Task: estimate the r2SCAN-D4//ωB97X-D3(BJ) result for gaseous Ni(dmamp)2 (name: bis(1-dimethylamino-2-methyl-2-propoxo)nickel).
Answer: triplet energy relative to the singlet (without ZPE) 0.26 eV

Q: What does r2SCAN give for a freestanding (100) thin film (t = 0.62 nm) of elemental silver in Fm-3m (at 300 K, for charge transport in the [011] direction in a slab of 3 atomic planes) (remark: not checked against measurements)?
A: The ballistic conductance per unit width at E − EF = -0.2 eV is 6.85 G₀/nm, the ballistic conductance per unit width at E − EF = -0.1 eV is 7.20 G₀/nm, the ballistic conductance per unit width at E − EF = +0.1 eV is 7.70 G₀/nm and the ballistic conductance per unit width at E − EF = +0.2 eV is 7.94 G₀/nm.

Q: What does r2SCAN give for the O-site Cl dopant in amorphous InGaZnO (In/Ga/Zn = 4/2/3) (charge -1, as a chloride ion, with two electrons trapped near it, with Cl bonded to In at 2.56 Å, In at 2.56 Å, In at 2.60 Å) (remark: a learned potential made the glass; in a larger cell the conduction band may take its electrons)?
A: The highest harmonic wavenumber of the defect with the host atoms frozen is 270 cm^-1 and the net Bader charge of that chlorine atom is -0.66 e.

Q: What does RPBE//rev-vdW-DF2 give for RuO(CH2CHCHCH2)* dissociation into RuO* and CH2CHCHCH2* on Ru(10-15) (remark: a bond is so stretched that an adsorbate may be little more than its pieces; the path may not begin at the reactant's pose; no saddle, as the path falls straight to the products)?
A: The peak energy of the proposed reaction pathway with respect to the adsorbed reactant is 0.30 eV.

Q: What does scalar-relativistic r2SCAN give for the Co + Ge system (two neutral atoms in free space) (in the lowest electronic state located)?
A: The highest occupied one-electron energy level at an internuclear separation of 0.6 Å is -3.11 eV, the highest occupied one-electron energy level at an internuclear separation of 0.7 Å is -5.96 eV, the highest occupied one-electron energy level at an internuclear separation of 0.8 Å is -5.51 eV, the highest occupied one-electron energy level at an internuclear separation of 0.9 Å is -5.48 eV, the highest occupied one-electron energy level at an internuclear separation of 1 Å is -4.75 eV and the highest occupied one-electron energy level at an internuclear separation of 1.1 Å is -3.82 eV.

Task: estimate the PBE0-D3(BJ)/SMD//B3LYP-D4 result for the aqueous oxidation of the Si-H bond of SiH(SiH3)2-H (a cluster model of silicon) by H2O2 with F⁻ (3 further explicit waters, etchant at 1 mol/L, its parts already together, an alternative to the lowest path found, multistep oxidation) (remark: this method missed its lab check).
Answer: activation free energy at 25 °C (largest rise from the reactants or any earlier minimum) 113.6 kJ/mol

Task: estimate the HSE06 result for the Si₂N dangling-bond center near the Si(001)–Si3N4 interface after H addition (4.1 Å into the a-Si3N4 from interface 2) (remark: one site in one model).
Answer: total spin magnetisation in charge state 0 0.00 Bohr magnetons

Q: What does r2SCAN+rVV10 give for the reaction O-H* + Ru(C6H6)(chd) → O-Ru(C6H6)(chd·H)* (Ru(C6H6)(chd) = (benzene)(1,3-cyclohexadiene)ruthenium) on a-SiO2 with an OH site density of 4.1 sites/nm² (1.45 nm² supercell) (remark: not checked against measurements; one patch of a glass that a learned potential made; the slab has a lower form)?
A: The reaction energy before product desorption, relative to the separated reactants is -1.37 eV.

Q: What does r2SCAN+rVV10//rev-vdW-DF2 give for CCN on Si-terminated TaSi2(10-12) (remark: the same calculation in rev-vdW-DF2 missed its lab check; the surface itself rearranges)?
A: The reaction energy to form it from the gases CH4, NH3 and H2 is 3.49 eV.

Q: What does r2SCAN on r2SCAN+rVV10 geometries give for the 180° domain wall on (10-10) in wurtzite Ga0.917In0.083N (the zigzag inversion boundary IDB*, one random arrangement of 216 sites) (remark: not checked against measurements)?
A: The areal energy density of the domain wall is 300 mJ/m² and the average domain wall migration barrier per unit area for a one-step advance of a flat wall is 566 mJ/m².

Q: What does r2SCAN give for monoclinic Ga2O3 (β phase, C2/m) with a substitutional Sn density of 9.5×10²⁰/cm³ (2.5% of the Ga lattice sites) (neutral dopant in a periodic supercell, site coordinated by 6 O, undoped r2SCAN lattice parameters, without SOC) (remark: the same calculation in HSE06 missed its lab check)?
A: The optical mass for E ∥ a in the rigid-band model of the undoped crystal at matched electron density is 0.436 m0, the electron optical effective mass along b from the rigid bands of the pristine host at equal carrier density is 0.424 m0 and the m_opt along c* of the pristine host under rigid-band electron doping to the same carrier concentration is 0.417 m0.

Task: estimate the B3LYP-D4/C-PCM with no outer waters result for Ru(HO2)(OH)(H2O)4⁺ (aq) (octahedral, doublet, ligand bound by 1 O, protonated at O; ligand, in any protonation state: peroxide).
Answer: O–H bond length for the most positively charged H 0.972 Å, zero-point energy correction 348.9 kJ/mol and Ru coordination number 6

Q: What does HSE06 on r2SCAN geometries give for a Ga atom (bonded to 4 O; to 5 O without the defect; 3.72 Å from the defect) at an O vacancy (charge 0; the missing O was bonded to 2 In and 2 Ga; nearest metals Ga at 1.8 Å, In at 1.8 Å, Ga at 2.2 Å, In at 2.8 Å and Ga at 3.5 Å) in amorphous In-Ga-O with In:Ga = 1:2 (remark: such values missed their lab check; a learned potential made the glass; includes a lasting rearrangement of the glass)?
A: The nuclear quadrupole coupling constant C_Q of ⁷¹Ga is 17.4 MHz.

Q: What does ωB97M-V//PBE0-D3(BJ) give for the gas-phase reaction Si(CF3)(OMe)3 → Si(CF3)(OMe)2 + OMe (remark: not checked against measurements)?
A: The bond dissociation enthalpy (BDE) at 298 K is 515.2 kJ/mol, the ΔG_rxn at 298 K and 1 bar is 458 kJ/mol, the ΔG_rxn at 500 K and 1 bar is 418 kJ/mol and the ΔG_rxn at 700 K and 1 bar is 379 kJ/mol.

Task: estimate the harmonic transition-state theory on r2SCAN+rVV10//rev-vdW-DF2 result for the reaction Ti(CH3NCH2)(N(CH3)2)3* → Ti(N(CH3)2)3* + CH3NCH2* on Si-terminated C54-TiSi2(111) (remark: the same calculation in rev-vdW-DF2 missed its lab check on barriers; the surface itself rearranges).
Answer: lg(k_fwd/s⁻¹) at 200 °C 1.8, lg(k_fwd/s⁻¹) at 300 °C 3.7, lg(k_fwd/s⁻¹) at 400 °C 5.1 and log10 of the reverse rate coefficient in s⁻¹ per surface site at 300 °C, for unit coverages of the reacting species -1.9

Task: estimate the r2SCAN result for a Ga atom (bonded to 4 O; 3.07 Å from the defect) at an O vacancy (charge +2; the missing O was bonded to 2 In and 1 Ga; nearest metals In at 2.2 Å, In at 2.4 Å, Ga at 2.8 Å, Ga at 3.1 Å and Ga at 3.4 Å) in amorphous In-Ga-O with In:Ga = 1:1 (remark: not checked against measurements; a learned potential made the glass; includes a lasting rearrangement of the glass; without the cell's charged background, about 0.2 eV higher per unit of positive charge; with the core hole its sign may differ).
Answer: initial-state Ga 1s binding energy relative to the average for gallium in the defect-free film -0.08 eV and initial-state Ga 1s core-level shift (CLS) from the same atom's binding energy in the pristine structure 0.19 eV